First-principles data

crystal & space group & system & functional & remark & result \\
\hline
Pt5Ta & No. 12 & - & HSE & - & electronic DOS in a window of about ±0.2 eV centered on the Fermi energy 0.430 states/eV per atom \\
SnRh3 & No. 139 & - & rev-vdW-DF2 & - & electronic DOS in a window of about ±0.2 eV centered on the Fermi energy 1.305 states/eV per atom; mean Fermi velocity ⟨v_F⟩ 2.064 10⁵ m/s \\
CaZrIr2 & P4/mmm & -1.5% biaxial strain in the (001) plane & HSE & doubtful & electronic DOS in a window of about ±0.2 eV centered on the Fermi energy 0.277 states/eV per atom; mean Fermi velocity ⟨v_F⟩ 7.548 10⁵ m/s \\
Zr6WPt & I4/mmm & at 1.5 GPa & GGA-PBEsol & - & electronic DOS in a window of about ±0.2 eV centered on the Fermi energy 1.071 states/eV per atom \\
Ga2La3 & No. 139 & - & optB88-vdW & - & electronic DOS in a window of about ±0.2 eV centered on the Fermi energy 1.061 states/eV per atom \\
SnGe2C & R3m & - & HSEsol & - & electronic DOS in a window of about ±0.2 eV centered on the Fermi energy 0.019 states/eV per atom \\
Al2RhRu & No. 225 & - & r²SCAN & - & electronic DOS in a window of about ±0.2 eV centered on the Fermi energy 0.260 states/eV per atom; mean Fermi velocity ⟨v_F⟩ 8.925 10⁵ m/s; unscreened plasma energy averaged over polarisation directions 6.476 eV; bulk resistivity × MFP, directional mean 10.90 10⁻¹⁶ Ω m² \\
PbZr & No. 63 & - & HSE & - & electronic DOS in a window of about ±0.2 eV centered on the Fermi energy 0.412 states/eV per atom \\
WTa5 & No. 123 & - & optB86b-vdW & - & electronic DOS in a window of about ±0.2 eV centered on the Fermi energy 1.156 states/eV per atom \\
Hf4C3N & No. 65 & - & r2SCAN+SOC & - & electronic DOS in a window of about ±0.2 eV centered on the Fermi energy 0.150 states/eV per atom \\
Hf3MgN4 & No. 221 & - & DFT-LDA & - & electronic DOS in a window of about ±0.2 eV centered on the Fermi energy 0.147 states/eV per atom \\
CoBi2O6 & P-31m & - & LDA+U & - & electronic DOS in a window of about ±0.2 eV centered on the Fermi energy 0.185 states/eV per atom; spin polarization around the Fermi energy -93.13 %; maximum spin magnetic moment on a single atom 2.667 μB \\
GaMn2Cr & No. 225 & +2.4% isotropic strain within the (001) plane & BLYP & - & electronic DOS in a window of about ±0.2 eV centered on the Fermi energy 0.996 states/eV per atom; mean Fermi velocity ⟨v_F⟩ 2.639 10⁵ m/s; spin polarization around the Fermi energy -37.28 %; maximum spin magnetic moment on a single atom 3.359 μB \\
RaRbF6 & No. 200 & - & HSE & - & electronic DOS in a window of about ±0.2 eV centered on the Fermi energy 0.914 states/eV per atom; C11 -30.61 GPa; C12 58.78 GPa; C44 13.66 GPa \\
Mo8W & No. 139 & +2.4% isotropic strain within the (100) plane & BEEF-vdW & - & electronic DOS in a window of about ±0.2 eV centered on the Fermi energy 0.643 states/eV per atom \\
Ga5CoLa & No. 123 & - & PBEsol+SOC & - & electronic DOS in a window of about ±0.2 eV centered on the Fermi energy 0.334 states/eV per atom \\
tin selenide (SnSe) & No. 156 & constrained to the SnS lattice & rev-vdW-DF2 & doubtful: it relaxed to a cell whose proportions differ from the given one's by over 8% & electronic DOS in a window of about ±0.2 eV centered on the Fermi energy 0.133 states/eV per atom \\
AlTa8 & No. 139 & - & r2SCAN+SOC & - & electronic DOS in a window of about ±0.2 eV centered on the Fermi energy 0.984 states/eV per atom \\
Cu3Sr & No. 166 & - & GGA-PBEsol & - & electronic DOS in a window of about ±0.2 eV centered on the Fermi energy 0.408 states/eV per atom; mean Fermi velocity ⟨v_F⟩ 6.407 10⁵ m/s; Voigt–Reuss–Hill shear modulus 27.52 GPa; VRH-averaged elastic modulus E 71.92 GPa; C11 144.4 GPa; C12 58.53 GPa \\
RhGeO4 & No. 65 & +2% uniaxial deformation along [010], cell otherwise fixed & vdW-DF3-opt1 & - & electronic DOS in a window of about ±0.2 eV centered on the Fermi energy 0.510 states/eV per atom; elastic strain energy 6.555 meV atom⁻¹; σ (uniaxial, tension positive) 9.998 GPa \\
Al2NiMo & No. 225 & +2% isotropic strain within the (001) plane & DFT-LDA & - & electronic DOS in a window of about ±0.2 eV centered on the Fermi energy 0.884 states/eV per atom; mean Fermi velocity ⟨v_F⟩ 3.646 10⁵ m/s; average of the two in-plane principal stresses (tension taken as positive) 4.356 GPa \\
tin (Sn) & No. 223 & - & GGA-PBEsol & - & electronic DOS in a window of about ±0.2 eV centered on the Fermi energy 0.585 states/eV per atom \\
Nb3CuN & Pm-3m & on the lattice of Nb3AuN & DFT-LDA & - & electronic DOS in a window of about ±0.2 eV centered on the Fermi energy 0.888 states/eV per atom \\
ZrTiZn4 & Pmmm & - & HSE & - & electronic DOS in a window of about ±0.2 eV centered on the Fermi energy 0.535 states/eV per atom \\
AlB2As2Sb & Imm2 & - & DFT-LDA & - & electronic DOS in a window of about ±0.2 eV centered on the Fermi energy 0.164 states/eV per atom \\
GaZn2PtBa & No. 107 & - & BLYP & - & electronic DOS in a window of about ±0.2 eV centered on the Fermi energy 0.597 states/eV per atom \\
TaGeSi & I4mm & - & HSE & - & electronic DOS in a window of about ±0.2 eV centered on the Fermi energy 0.223 states/eV per atom; mean Fermi velocity ⟨v_F⟩ 9.507 10⁵ m/s \\
Fe2ErSi2 & No. 139 & +1% isotropic strain within the (001) plane & rev-vdW-DF2+U & doubtful & electronic DOS in a window of about ±0.2 eV centered on the Fermi energy 0.957 states/eV per atom \\
YSrNO & No. 123 & constrained to the CaYNO lattice & DFT-LDA & - & electronic DOS in a window of about ±0.2 eV centered on the Fermi energy 0.018 states/eV per atom \\
PtSi2 & No. 58 & - & r²SCAN & - & electronic DOS in a window of about ±0.2 eV centered on the Fermi energy 0.300 states/eV per atom \\
SnZnTi6 & No. 200 & - & HSEsol & - & electronic DOS in a window of about ±0.2 eV centered on the Fermi energy 0.735 states/eV per atom; Voigt–Reuss–Hill shear modulus 71.91 GPa; VRH-averaged elastic modulus E 182.1 GPa; C11 232.8 GPa; C12 78.13 GPa; C44 68.51 GPa \\
Cu3Au-type InNi3 & - & +2.4% uniaxial deformation along [001], cell otherwise fixed & r²SCAN & - & electronic DOS in a window of about ±0.2 eV centered on the Fermi energy 0.703 states/eV per atom; mean Fermi velocity ⟨v_F⟩ 2.881 10⁵ m/s; spin polarization around the Fermi energy -63.52 %; maximum spin magnetic moment on a single atom 0.372 μB; elastic strain energy 5.015 meV atom⁻¹; σ (uniaxial, tension positive) 5.242 GPa \\